compound & symmetry & case & theory & remark & surface energy [J/m²] \\
\hline
YSc3S6 & P21/m & (20-1) surface & r2SCAN+rVV10 & - & 0.8 \\
CaGaGe (0001) & P6$_3$/mmc & - & r²SCAN & - & 0.9 \\
Co$_2$Al (10$\bar{1}$0) & P$\bar{3}$m1 & - & r²SCAN & - & 2.5 \\
CaAuIn$_2$ (130) & Cmcm & - & r²SCAN & - & 0.8 \\
Ba4RuO6 & R-3c & (13-41) surface & r²SCAN & may be polar & 0.8 \\
ScIrGe (0001) & P$\bar{6}$2m & - & r²SCAN & - & 2.1 \\
Sr$_{14}$Sn$_3$As$_{12}$ (01$\bar{1}$2) & R3 & - & r2SCAN+rVV10 & - & 0.8 \\
Ba$_2$YPaO$_6$ (111) & Fm$\bar{3}$m & - & r²SCAN & perhaps lowered by a distortion & 1.3 \\
Sr3GeO5 & I4/mcm & (111) surface & r²SCAN & - & 1.1 \\
L21 Ru$_2$FeSn (110) & - & - & r²SCAN & - & 2.0 \\
TbNi2Ir3 & P6/mmm & (11-21) surface, no spin & r²SCAN & - & 2.2 \\
Rb$_2$Li$_2$GeO$_4$ (100) & P$\bar{1}$ & - & r2SCAN+rVV10 & - & 0.6 \\
Ba$_7$Sn$_3$O$_2$ (100) & Cmmm & - & r²SCAN & - & 0.4 \\
Pd$_5$CdP (112) & P4/mmm & - & r²SCAN & - & 1.3 \\
cubic La$_2$O$_3$ (111) & Ia$\bar{3}$ & - & r²SCAN & - & 0.8 \\
double perovskite LiSm$_2$OsO$_6$ (011) & - & - & r²SCAN & may be polar & 1.3 \\